diamond cubic Si in Fd-3m, no. 227, W interstitial defect (W_i), charge +1, spin 1/2, about C3v symmetry | r²SCAN on HSE06 geometries (remark: sensitive to the k-mesh) | net spin on all the Si atoms: 0.71 electrons | net spin on all the W atoms: 0.29 electrons